We ran r2SCAN on LaTaSi (P4/nmm) and found that its G is 41.0 GPa, its Young's modulus is 104 GPa, its Poisson coefficient is 0.27, its density is 8.28 g/cm^3, its K is 69.7 GPa and its AU is 1.6. When Ca8 Pt1 Rh2 (Cm) is calculated with r2SCAN, the PDOS(EF) of calcium 3d orbitals per eV per atom of Ca is 0.46, the PDOS(EF) of rhodium 4d orbitals per eV per atom of Rh is 0.23 and the PDOS(EF) of platinum 5d orbitals per eV per atom of Pt is 0.11. When S8 Si2 Sr1 Y2 (Cc) is calculated with r2SCAN, the elastic constant C46 is 4.6 GPa. When Al2 Ca2 Cu3 (C2/m) is calculated with r2SCAN, the magnitude of the Al quadrupole coupling constant is 6.54 MHz and the highest NQR transition frequency for Al is 1.80 MHz. When Ag2 Al1 Mg4 (R-3m) is calculated with r2SCAN, the interband part of Im ε(ω) at a photon energy of 0.5 eV is 61, the interband part of Im ε(ω) at a photon energy of 0.75 eV is 42, the interband part of Im ε(ω) at a photon energy of 1 eV is 30, the interband part of Im ε(ω) at a photon energy of 1.25 eV is 27, the interband part of Im ε(ω) at a photon energy of 1.5 eV is 26 and the interband part of Im ε(ω) at a photon energy of 2 eV is 30. We ran r2SCAN on ZnGa3Al (P-1) and found that its number of electrons in occupied 3d states per Zn atom is 9.9, its band center ε_3d − EF of occupied Zn states is -7.83 eV, its number of electrons in occupied 4s states per Ga atom is 1.2, its band center ε_4s − EF of occupied Ga states is -5.87 eV, its number of electrons in occupied 4p states per Ga atom is 2.1 and its band center ε_4p − EF of occupied Ga states is -4.07 eV. We ran HSE06 on Br2 La1 S2 (C2/m) and found that its theoretical min. direct gap is 2.42 eV and its theoretical electronic band gap Eg with SOC included is 2.40 eV. When Co7 Ni2 (P-31m) is calculated with r2SCAN, the bare conduction-electron plasma energy Ep is 6.84 eV, the lowest volume plasmon energy Ep is 12.16 eV, the plasmonic FOM (−Re ε/Im ε) at 633 nm is 0.61, the solar-weighted absorptance of an optically thick sample is 28 %, the light transmittance τv of a 10 nm layer is 23 % and the width of the energy range where the principal components of Re ε differ in sign is 0.00 eV. We ran HSE06 on Hg4 S3 Te1 (Pmn2_1) and found that its theoretical energy band gap is 0.28 eV. We ran r²SCAN+U+rVV10 on As1 Cu3 F12 Tl2 (R-3m) and found that its site-projected magnetic moment of Cu is 0.54 μB. We ran r2SCAN on Ga1 Pd2 Pt1 (P4/mmm) and found that its ratio of absorption cross-section to particle volume for a small sphere suspended in water at wavelengths of 400 to 700 nm is 12 μm²/μm³ and its ratio of absorption cross-section to particle volume for a small sphere suspended in water at wavelengths of 700 to 1350 nm is 4.1 μm²/μm³. We ran r2SCAN on La2 Ni2 Zn1 (Cmmm) and found that its interband part of Im ε(ω) at a photon energy of 3 eV is 10 and its interband part of Im ε(ω) at a photon energy of 5 eV is 6.4. When C8H23AgN2O5 (P-1) is calculated with r²SCAN+rVV10, the B0 is 16 GPa. We ran r2SCAN on Ir3 Zr1 (P6_3/mmc) and found that its Bader volume averaged over Zr sites is 11.1 Å^3 and its Bader volume averaged over Ir sites is 17.1 Å^3. We ran r²SCAN+rVV10 on Ga2 Mg1 S2 Se2 (R-3m) and found that its energy separation between the two highest valence bands is 0.00 eV. When Cl6 K1 Na1 Rh1 (P312) is calculated with r²SCAN+rVV10, the distance between the nearest rhodium and chlorine atoms is 2.32 angstrom, the distance between the nearest sodium and chlorine atoms is 2.74 angstrom and the distance between the nearest potassium and chlorine atoms is 3.06 angstrom.